Calculated properties

Crystal; Symmetry; Case; Method; Remark; Result
clean GaN(10-10) surface; -; "N atom (in H3N2; bonded to 2 H and N, and to Ga of the surface; donating an H bond to N) of the adsorbed product of the step N2H4 → NHNH2* + H* (N2H4 dissociates at a bond to H), surface concentration Γ = 1.01 nm⁻²"; r2SCAN ΔSCF on r2SCAN+rVV10 geometries; "not checked against measurements; the product may have lower forms"; "N 1s core-level shift with respect to N bound to 2 H and another N in gaseous N2H4 -0.27 eV; initial-state N 1s CLS vs. N with 2 H and one N as nearest neighbors in N2H4 vapor 2.30 eV; relaxation contribution to the N 1s chemical shift, referenced to nitrogen bonded to 2 H and one N in the free N2H4 molecule -2.57 eV"
C2H5* dissociating to C2H4* + H* on Al/Cu-terminated η2-CuAl(001) (b < c < a); -; -; harmonic transition-state theory on RPBE//rev-vdW-DF2; -; "log₁₀ of the forward rate constant k_f (s⁻¹) at 200 °C -2.2; log₁₀ of the forward rate constant k_f (s⁻¹) at 300 °C 0.2; log₁₀ of the forward rate constant k_f (s⁻¹) at 400 °C 2.0; lg(k_rev/s⁻¹) at 300 °C, site-normalised, unit coverages 2.6"
P42/nmc polymorph of HfO2 with an overall cation-site Y occupancy of 12.5%, a compensating O-site vacancy fraction of 3.12% and the dopants ordered to fill contiguous cation planes one at a time, perpendicular to the polar polymorph's c axis; -; fully relaxed Hf28Y4O62 supercell; LDA; "the same calculation in r2SCAN+rVV10 missed its lab check; a more distorted form of the stress-free polar phase is lower; the tetragonal cell is distorted, and is tetragonal only on average"; energy above the polar orthorhombic phase (Pca2_1) -36.1 meV per formula unit
bare Pt(111); -; ordered monolayer of the phosphonic acid C10H6F17O3P (R-PO(OH)2 → RPO3H* + ½ H2, R = 1H,1H,2H,2H-perfluorodecyl), 3.75 molecules per nm², 1 per cell; optB88-vdW on rev-vdW-DF2 geometries; "this kind of calculation missed its lab check; such changes were mostly too negative; noisy by about 0.05 eV"; coating-induced work function change 0.06 eV
InGaZnO4 (amorphous, surface OH: 6.9 nm⁻²); -; "band of the bend of OH bonded to two Zn (the lower in wavenumber of 2 such; 2 modes per cell) at the reacting site after the step O-MoO2Cl* + H2O → O-MoO2(OH)* + HCl (earlier: MoO2Cl2 binds at O-H and loses Cl as HCl), 1.2 nm² surface cell"; PBEsol; "not checked against measurements; one small patch, and a learned potential made the glass; the product may have lower forms"; IR intensity per cell from the dynamic dipole normal to the surface 17 km/mol
a 4-atom Co cluster on β-Si3N4(10-10) with 4.5 NH2 and 4.5 NH per nm²; -; lowest form found, unreacted with the surface; rev-vdW-DF2; "the same calculation in r2SCAN+rVV10 missed its lab check; may include a change of the surface itself; the flat form isn't level"; "energy per atom to break the cluster up completely into isolated adatoms on the surface 1.75 eV; formation energy per atom relative to the bulk metal 2.25 eV; E_bind per atom, free-atom reference (positive = stable) 2.92 eV; energy to split into supported clusters of 2 and 2 atoms 2.66 eV"
cubic Y2O3; Ia-3; Co on Y's site, in its lowest form at each charge; r²SCAN; not checked against measurements; "relaxation volume at charge -2, Fermi level at the top of the valence band 3.0 Å³; charge-state -2 relaxation volume, Fermi level pinned to the conduction band edge -5.7 Å³"
Sn_i in amorphous ZrO2; -; defect charge +1, energetically preferred site of each cell, arithmetic mean over cells; r²SCAN; "a learned potential made the glass; charge or spin leaves the guest in some cells"; "QTAIM charge of Sn 1.24 e; M_tot 1 μ_B"
reaction Ti(N(CH3)2)4* → Ti(N(CH3)2)3* + N(CH3)2* on Si-terminated C54-TiSi2(111) precovered with 13.2 H per nm²; -; supercell area of 1.82 nm²; RPBE//rev-vdW-DF2; "the layer has a lower arrangement that the search missed; the surface itself rearranges; counts from the reactant's rearranged layer; the top may be too high, as its layer is in a higher form than the reactant's; the search may have missed a lower arrangement of the layer; may include a further rebuilding of the surface"; ΔΔE_TS (covered − clean, each vs. gas phase) 2.08 eV
homogeneous gas-phase protolytic reaction between TaHCl4 and H2 producing TaH2Cl3 and HCl; -; -; ωB97M-V//ωB97X-D3(BJ); -; "quantum tunnelling correction factor at 100 °C from the Eckart model for the highest transition state 1.1; quantum tunnelling correction factor at 200 °C from the Eckart model for the highest transition state 1; quantum tunnelling correction factor at 300 °C from the Eckart model for the highest transition state 1; quantum tunnelling correction factor at 400 °C from the Eckart model for the highest transition state 1"
silicon monovacancy near the interface of Si2N2O with the (001) face of silicon; -; 0.9 Å into the Si from interface 1, at a site bonded to 2 N + 2 Si; HSE06; "one site in one model; a nearby site is lower; a lower state of another sort isn't counted; includes a wider rearrangement of the stack; the carrier is trapped on other atoms nearby; its rebonding leaves an atom further out short of a bond; this method missed its lab check"; "vertical charge transition level above the Si VBM (charge 0 → -1) 1.23 eV; E_relax after vertical transition (0 → -1) 0.28 eV; vertical charge transition level above the Si VBM (charge -1 → 0) 0.74 eV; E_relax after vertical transition (-1 → 0) 0.22 eV; mass-weighted distortion ΔQ (0/-1) 1.8 amu^½ Å"
zinc interstitial in amorphous hydrogenated silicon, 10 at.% hydrogen; -; q = +2, midgap Fermi level, mean over the most stable site in each supercell; HSE06 on r2SCAN geometries; "not checked against measurements; a learned potential made the glass; charge or spin leaves the guest in some cells; an electronic state is unsure; the glass settled further in some cells"; solution energy relative to a free zinc atom -0.20 eV
gas-phase dissociative ionization e⁻ + Nb(NMe2)2 → Nb(NMe2) + NMe2⁺ (rearranged) + 2 e⁻; -; -; CCSD(T)//ωB97X-D3(BJ); not checked against measurements; thermodynamic threshold energy at 0 K 9.49 eV
α-cristobalite SiO2(101) slab with 4.9 single Si–OH groups per square nanometer of surface; -; "reaction O-GeMe3* + H → O-GeMe2* + CH4 (ligand's removal by a hydrogen atom; following O-H* + GeMe4 → O-GeMe3* + CH4; the grafted Ge is bonded to one O of the surface), cell area 1.63 nm²"; transition-state theory on RPBE//r2SCAN+rVV10; not checked against measurements; "log10 of the reaction rate per free site (s⁻¹) from the gas phase at 1 Torr and 100 °C -3.6; log10 of the reaction rate per free site (s⁻¹) from the gas phase at 1 Torr and 200 °C -1.8; log10 of the reaction rate per free site (s⁻¹) from the gas phase at 1 Torr and 300 °C -0.6; log10 of the reaction rate per free site (s⁻¹) from the gas phase at 1 Torr and 400 °C 0.2"
amorphous In-Zn oxide (In:Zn = 2:1); -; "Zn atom (bonded to 4 O; 3.00 Å from the defect) at an O vacancy holding one H (charge -1; as H on metal; the missing O was bonded to 3 In; nearest metals In at 1.9 Å, In at 2.0 Å, In at 2.7 Å, Zn at 3.0 Å and Zn at 3.1 Å)"; HSE06 on r2SCAN geometries; "such values missed their lab check; a learned potential made the glass; it may ionize in a larger cell; metals trap two of the electrons, and in HSE06 such forms are almost never as stable as charge +1"; C_Q(⁶⁷Zn) -18.2 MHz
w-aluminum nitride; -; Zr_Al-Zr_Al complex, q = -1, S = 1/2, approximate Cs symmetry; r2SCAN on HSE06 geometries; -; "net spin magnetization summed over all Al sites 0.20 electrons; net spin magnetization summed over all N sites 0.28 electrons; net spin magnetization summed over all Zr sites 0.52 electrons"